ωB97X-D3(BJ) run on first-order saddle point on the gas-phase protolysis pathway from ZrF₄ + N₂H₄ to Zr(NH₂NH)F₃ + HF, reaction path with 2S+1 = 1 finished: breaking Zr–F bond length = 3.38 Å, Mayer bond order (MBO) of the Zr–F bond being broken = 0.07, breaking H–N bond length = 1.65 Å, Mayer bond order (MBO) of the H–N bond being broken = 0.14, bond-forming Zr···N distance = 2.09 Å, BO_Mayer(Zr–N) of the forming bond = 1.03
ωB97X-D3(BJ) run on gaseous ZrF, name: zirconium monofluoride (remark: a ground state's spin is unsure) finished: distance between the zirconium and fluorine atoms = 1.863 Å